| Crystal | Case | Method | Remark | Infrared intensity (per cell, field normal to the surface) [km/mol] |
|---|---|---|---|---|
| OH-terminated α-cristobalite SiO2(101) with 4.9 single Si-OH groups per nm² | band of the bend of OH bonded to Si (mixed with the Si-O stretch of OH bonded to Si; the lower in wavenumber of 2 such; 3 modes per cell) at the reacting site after the step O-H* + Hf(OMe)4 → O-Hf(OMe)3* + MeOH, 1.6 nm² per periodic cell | r2SCAN+rVV10 | not checked against measurements; the product may have lower forms | 170 |